Task: estimate the Meep, on r2SCAN+U with the gap of HSE06 result for manganese iron gallium oxide (MnFeGaO₄) (Imma, #74).
Answer: wire-grid PER at 193 nm 18.5 dB and wire-grid transmission for the passed polarisation at 193 nm 38 %

Task: estimate the Meep, on r2SCAN+rVV10 result for copper silicide (Cu₁₃Si₂) (P1̄, #2).
Answer: wire-grid PER at 193 nm 17.8 dB and wire-grid transmission for the passed polarisation at 193 nm 28 %

Q: What does Meep, on r2SCAN with the gap of HSE06 give for NaC₁₀NF₁₄ (P1̄, #2)?
A: The wire-grid PER at 193 nm is 12.2 dB and the wire-grid transmission for the passed polarisation at 193 nm is 29 %.

Task: estimate the Meep, on r2SCAN result for Ca5Ge3 (I4/mcm).
Answer: wire-grid PER at 193 nm 12.4 dB and wire-grid transmission for the passed polarisation at 193 nm 25 %

Q: What does Meep, on r2SCAN with the gap of HSE06 give for δ′-SrSiO3 (P21/c)?
A: The wire-grid PER at 193 nm is 0.0 dB and the wire-grid transmission for the passed polarisation at 193 nm is 96 %.

Q: What does Meep, on r2SCAN give for Sc12Co6Al (Im-3)?
A: The wire-grid PER at 193 nm is 10.9 dB and the wire-grid transmission for the passed polarisation at 193 nm is 26 %.

Task: estimate the Meep, on r2SCAN result for Mg3Pd4Bi (Im-3m).
Answer: wire-grid PER at 193 nm 11.8 dB and wire-grid transmission for the passed polarisation at 193 nm 24 %

Q: What does Meep, on r2SCAN+rVV10 give for samarium iridium antimonide (SmIrSb) (Pnma, #62) (gap: HSE06, wavelength: 193, period: 100, width: 30, height: 150)?
A: The wire-grid PER at 193 nm is 26.2 dB and the wire-grid transmission for the passed polarisation at 193 nm is 29 %.